DFT results

compound & space group & system & method & remark & result \\
\hline
InGaZnO4 & P2/m & Sb on Ga's site, Ga and Zn ordered in rows, charge +2 & r2SCAN meta-GGA & such values missed their lab check & initial-state ΔBE(O 1s) w.r.t. perfect crystal (one atom at r = 1.9 Å from defect center, 3rd highest value of 3 site types at this r) 1.48 eV; O 1s BE(defective) − BE(pristine), initial state only, single atom, 2nd highest value of 3 kinds of site at 1.9 Å from the defect centre 1.58 eV; initial-state ΔEB(O 1s) w.r.t. perfect crystal (mean of 2 atoms at r = 1.9 Å from defect center, highest-valued of 3 site types at this r) 1.71 eV; O 1s binding energy shift relative to defect-free bulk in the initial-state approximation (single atom 2.1 Å from the defect centre) 1.91 eV \\
monoclinic ZrO2 & P21/c & Al on Zr's site next to a vacancy of O, charge +1, on the O site with 3 Zr at 2.05 to 2.16 Å & r2SCAN meta-GGA & such values missed their lab check & initial-state O 1s BE shift vs. pristine bulk (one atom at 3.3 Å from the defect center, lower-valued of 2 distinct environments there) 0.18 eV; O 1s BE shift vs. defect-free bulk in the initial-state approximation (single atom 3.3 Å from the defect centre, higher-valued of 2 environments at this distance) 0.30 eV; initial-state O 1s BE shift vs. pristine bulk (one atom at 3.6 Å from the defect center, lower-valued of 2 distinct environments there) 0.12 eV; O 1s BE shift vs. defect-free bulk in the initial-state approximation (single atom 3.6 Å from the defect centre, higher-valued of 2 environments at this distance) 0.30 eV; O 1s binding energy shift relative to defect-free bulk in the initial-state approximation (single atom 3.7 Å from the defect centre) 0.42 eV; O 1s binding energy shift relative to defect-free bulk in the initial-state approximation (single atom 3.8 Å from the defect centre) 0.23 eV \\
cubic yttrium oxide & - & O self-interstitial, charge 0 & r2SCAN meta-GGA & such values missed their lab check & O 1s binding energy shift relative to defect-free bulk in the initial-state approximation (single atom 0.0 Å from the defect centre) 2.44 eV; O 1s binding energy shift relative to defect-free bulk in the initial-state approximation (single atom 1.5 Å from the defect centre) 2.42 eV; initial-state O 1s BE shift vs. pristine bulk (one atom at 2.7 Å from the defect center, lower-valued of 2 distinct environments there) -0.17 eV; O 1s BE shift vs. defect-free bulk in the initial-state approximation (single atom 2.7 Å from the defect centre, higher-valued of 2 environments at this distance) -0.07 eV; O 1s binding energy shift relative to defect-free bulk in the initial-state approximation (single atom 2.8 Å from the defect centre) -0.02 eV; O 1s binding energy shift relative to defect-free bulk in the initial-state approximation (single atom 2.9 Å from the defect centre) -0.10 eV \\
β-gallium oxide & C2/m, monoclinic & O self-interstitial complexed with Sn on the Ga site, charge -1, on the O site with 3 Ga at 1.84 to 1.94 Å and the Ga site with 6 O at 1.94 to 2.07 Å & r2SCAN meta-GGA & such values missed their lab check & O 1s binding energy shift relative to defect-free bulk in the initial-state approximation (single atom 1.2 Å from the defect centre) -0.88 eV; O 1s binding energy shift relative to defect-free bulk in the initial-state approximation (single atom 1.3 Å from the defect centre) -1.45 eV; O 1s binding energy shift relative to defect-free bulk in the initial-state approximation (single atom 2.6 Å from the defect centre) -0.10 eV; initial-state ΔEB(O 1s) w.r.t. perfect crystal (avg. of 2 atoms at r = 2.7 Å from defect center, lower-valued of 2 site types at this r) -0.38 eV; O 1s BE shift vs. defect-free bulk in the initial-state approximation (single atom 2.7 Å from the defect centre, higher-valued of 2 environments at this distance) -0.20 eV; O 1s binding energy shift relative to defect-free bulk in the initial-state approximation (single atom 3.0 Å from the defect centre) -0.19 eV \\
C-type scandium oxide & - & vacancy on the O sublattice complexed with N on the O site, charge +1 & r2SCAN meta-GGA & such values missed their lab check & O 1s binding energy shift relative to defect-free bulk in the initial-state approximation (single atom 4.0 Å from the defect centre) 0.10 eV; O 1s binding energy shift relative to defect-free bulk in the initial-state approximation (single atom 4.1 Å from the defect centre) 0.14 eV; O 1s binding energy shift relative to defect-free bulk in the initial-state approximation (single atom 4.7 Å from the defect centre) 0.54 eV; O 1s binding energy shift relative to defect-free bulk in the initial-state approximation (single atom 4.8 Å from the defect centre) 0.48 eV; O 1s binding energy shift relative to defect-free bulk in the initial-state approximation (single atom 5.4 Å from the defect centre) 0.47 eV \\
monoclinic HfO2 & P21/c & La on Hf's site, charge -1 & r2SCAN meta-GGA & such values missed their lab check & O 1s binding energy shift relative to defect-free bulk in the initial-state approximation (single atom 4.3 Å from the defect centre) -0.34 eV; O 1s binding energy shift relative to defect-free bulk in the initial-state approximation (single atom 4.6 Å from the defect centre) -0.44 eV \\
bixbyite In2O3 & Ia-3 & vacancy of In next to interstitial H, charge -2, on the In site with 6 O at 2.13 to 2.23 Å & r2SCAN meta-GGA & such values missed their lab check & O 1s binding energy shift relative to defect-free bulk in the initial-state approximation (single atom 1.5 Å from the defect centre) 0.06 eV; O 1s binding energy shift relative to defect-free bulk in the initial-state approximation (single atom 1.9 Å from the defect centre) -1.30 eV; initial-state O 1s BE shift vs. pristine bulk (one atom at 2.7 Å from the defect center, lower-valued of 2 distinct environments there) -1.54 eV; O 1s BE shift vs. defect-free bulk in the initial-state approximation (single atom 2.7 Å from the defect centre, higher-valued of 2 environments at this distance) -1.42 eV; O 1s binding energy shift relative to defect-free bulk in the initial-state approximation (single atom 2.8 Å from the defect centre) -1.56 eV; O 1s binding energy shift relative to defect-free bulk in the initial-state approximation (single atom 3.1 Å from the defect centre) -1.55 eV \\
hafnon (hafnium silicate) & - & H in an interstitial position complexed with F on the O site, charge 0 & r2SCAN meta-GGA & such values missed their lab check & O 1s binding energy shift relative to defect-free bulk in the initial-state approximation (single atom 2.3 Å from the defect centre) 0.01 eV; O 1s binding energy shift relative to defect-free bulk in the initial-state approximation (single atom 2.6 Å from the defect centre) -0.15 eV; initial-state O 1s BE shift vs. pristine bulk (one atom at 2.7 Å from the defect center, lower-valued of 2 distinct environments there) 0.00 eV; O 1s BE shift vs. defect-free bulk in the initial-state approximation (single atom 2.7 Å from the defect centre, higher-valued of 2 environments at this distance) 0.06 eV; initial-state O 1s BE shift vs. pristine bulk (one atom at 2.8 Å from the defect center, lower-valued of 2 distinct environments there) -0.44 eV; average initial-state O 1s core-level shift (CLS, binding-energy scale) from pristine bulk for 2 atoms in the shell 2.8 Å from the defect center, higher in value of the shell's 2 environments 0.03 eV \\
alpha-quartz SiO2 & P3221 & Hf on Si's site next to a vacancy of O, charge 0 & r2SCAN meta-GGA & such values missed their lab check & O 1s BE shift vs. defect-free bulk in the initial-state approximation (single atom 3.3 Å from the defect centre, higher-valued of 2 environments at this distance) 0.30 eV; O 1s binding energy shift relative to defect-free bulk in the initial-state approximation (single atom 3.4 Å from the defect centre) 0.23 eV; O 1s binding energy shift relative to defect-free bulk in the initial-state approximation (single atom 3.5 Å from the defect centre) -0.04 eV; O 1s binding energy shift relative to defect-free bulk in the initial-state approximation (single atom 3.6 Å from the defect centre) 0.12 eV; O 1s binding energy shift relative to defect-free bulk in the initial-state approximation (single atom 3.9 Å from the defect centre) 0.02 eV \\
ordered Hf0.5Zr0.5O2 & Pc, monoclinic & N on the O site, polar orthorhombic phase, Hf and Zr in alternate (001) planes, charge -1, on the O site with 2 Hf at 2.12 to 2.24 Å and 2 Zr at 2.15 to 2.26 Å & r2SCAN meta-GGA & such values missed their lab check & initial-state ΔEB(O 1s) w.r.t. perfect crystal (avg. of 2 atoms at r = 2.6 Å from defect center, lower-valued of 2 site types at this r) -0.20 eV; O 1s BE shift vs. defect-free bulk in the initial-state approximation (single atom 2.6 Å from the defect centre, higher-valued of 2 environments at this distance) -0.16 eV; initial-state chemical shift of the O 1s binding energy with respect to the defect-free host, averaged over 2 atoms located 2.7 Å from the center of the defect -0.17 eV; O 1s binding energy shift relative to defect-free bulk in the initial-state approximation (single atom 2.8 Å from the defect centre) -0.19 eV; O 1s binding energy shift relative to defect-free bulk in the initial-state approximation (single atom 2.9 Å from the defect centre) -0.20 eV; O 1s binding energy shift relative to defect-free bulk in the initial-state approximation (single atom 3.2 Å from the defect centre) -0.16 eV \\
alpha-alumina & - & As on the Al site, charge 0 & r2SCAN meta-GGA & such values missed their lab check & initial-state chemical shift of the O 1s binding energy with respect to the defect-free host, averaged over 3 atoms located 2.0 Å from the center of the defect 0.08 eV; initial-state chemical shift of the O 1s binding energy with respect to the defect-free host, averaged over 3 atoms located 2.1 Å from the center of the defect 0.21 eV; initial-state chemical shift of the O 1s binding energy with respect to the defect-free host, averaged over 3 atoms located 3.2 Å from the center of the defect 0.05 eV; initial-state chemical shift of the O 1s binding energy with respect to the defect-free host, averaged over 3 atoms located 4.2 Å from the center of the defect -0.12 eV; initial-state chemical shift of the O 1s binding energy with respect to the defect-free host, averaged over 2 atoms located 5.0 Å from the center of the defect 0.09 eV \\
rhombohedral lanthanum aluminate & - & vacancy on the Al sublattice, charge -3 & r2SCAN meta-GGA & such values missed their lab check & initial-state chemical shift of the O 1s binding energy with respect to the defect-free host, averaged over 6 atoms located 2.1 Å from the center of the defect -1.03 eV \\
rutile tin dioxide & - & vacancy on the O sublattice complexed with a vacancy on the O sublattice, charge +2 & r2SCAN meta-GGA & such values missed their lab check & initial-state chemical shift of the O 1s binding energy with respect to the defect-free host, averaged over 4 atoms located 2.6 Å from the center of the defect 0.77 eV; initial-state chemical shift of the O 1s binding energy with respect to the defect-free host, averaged over 8 atoms located 3.9 Å from the center of the defect 0.93 eV \\
zinc oxide & - & H in an interstitial position complexed with S on the O site, charge +1 & r2SCAN meta-GGA & such values missed their lab check & O 1s binding energy shift relative to defect-free bulk in the initial-state approximation (single atom 2.1 Å from the defect centre) 1.52 eV; initial-state ΔEB(O 1s) w.r.t. perfect crystal (avg. of 2 atoms at r = 3.0 Å from defect center, lower-valued of 2 site types at this r) 0.38 eV; average initial-state O 1s core-level shift (CLS, binding-energy scale) from pristine bulk for 2 atoms in the shell 3.0 Å from the defect center, higher in value of the shell's 2 environments 0.58 eV; initial-state O 1s BE shift vs. pristine bulk (one atom at 3.7 Å from the defect center, lower-valued of 2 distinct environments there) 0.41 eV; O 1s BE shift vs. defect-free bulk in the initial-state approximation (single atom 3.7 Å from the defect centre, higher-valued of 2 environments at this distance) 0.64 eV \\
alpha-tin monoxide & P4/nmm, tetragonal & vacancy on the Sn sublattice, charge -2 & r2SCAN meta-GGA & such values missed their lab check & initial-state chemical shift of the O 1s binding energy with respect to the defect-free host, averaged over 4 atoms located 2.5 Å from the center of the defect -0.97 eV \\
magnesium oxide & - & H in an interstitial position, charge +1 & r2SCAN meta-GGA & such values missed their lab check & O 1s binding energy shift relative to defect-free bulk in the initial-state approximation (single atom 1.0 Å from the defect centre) 2.94 eV; initial-state chemical shift of the O 1s binding energy with respect to the defect-free host, averaged over 3 atoms located 2.2 Å from the center of the defect 0.60 eV; initial-state chemical shift of the O 1s binding energy with respect to the defect-free host, averaged over 4 atoms located 3.1 Å from the center of the defect 0.47 eV \\
cuprite cuprous oxide & - & Zn on the Cu site, charge +1 & r2SCAN meta-GGA & such values missed their lab check & initial-state chemical shift of the O 1s binding energy with respect to the defect-free host, averaged over 2 atoms located 1.9 Å from the center of the defect 0.86 eV; O 1s binding energy shift relative to defect-free bulk in the initial-state approximation (single atom 3.5 Å from the defect centre) 0.59 eV \\
rutile (titanium dioxide) & - & H in an interstitial position complexed with H in an interstitial position, charge +2 & r2SCAN meta-GGA & such values missed their lab check & O 1s binding energy shift relative to defect-free bulk in the initial-state approximation (single atom 3.1 Å from the defect centre) -0.10 eV; O 1s binding energy shift relative to defect-free bulk in the initial-state approximation (single atom 3.3 Å from the defect centre) -0.05 eV; O 1s binding energy shift relative to defect-free bulk in the initial-state approximation (single atom 3.4 Å from the defect centre) -0.05 eV; O 1s binding energy shift relative to defect-free bulk in the initial-state approximation (single atom 3.5 Å from the defect centre) 0.17 eV; O 1s binding energy shift relative to defect-free bulk in the initial-state approximation (single atom 3.6 Å from the defect centre) -0.02 eV; O 1s binding energy shift relative to defect-free bulk in the initial-state approximation (single atom 3.8 Å from the defect centre) -0.10 eV \\
A-type lanthanum oxide & - & Sb on the La site, charge -2, on the O site with 4 La at 2.37 to 2.45 Å & r2SCAN meta-GGA & such values missed their lab check & O 1s binding energy shift relative to defect-free bulk in the initial-state approximation (single atom 0.9 Å from the defect centre) 0.02 eV; O 1s binding energy shift relative to defect-free bulk in the initial-state approximation (single atom 2.6 Å from the defect centre) 0.70 eV; O 1s binding energy shift relative to defect-free bulk in the initial-state approximation (single atom 3.2 Å from the defect centre) -0.49 eV; O 1s binding energy shift relative to defect-free bulk in the initial-state approximation (single atom 3.3 Å from the defect centre) -0.05 eV; O 1s binding energy shift relative to defect-free bulk in the initial-state approximation (single atom 3.4 Å from the defect centre) -0.04 eV; O 1s binding energy shift relative to defect-free bulk in the initial-state approximation (single atom 3.5 Å from the defect centre) -0.03 eV \\
rutile GeO2 & P42/mnm & F on O's site, charge +1 & r2SCAN meta-GGA & such values missed their lab check & O 1s binding energy shift relative to defect-free bulk in the initial-state approximation (single atom 3.2 Å from the defect centre) 0.24 eV; initial-state chemical shift of the O 1s binding energy with respect to the defect-free host, averaged over 2 atoms located 3.8 Å from the center of the defect 0.46 eV; O 1s binding energy shift relative to defect-free bulk in the initial-state approximation (single atom 3.9 Å from the defect centre) 0.58 eV \\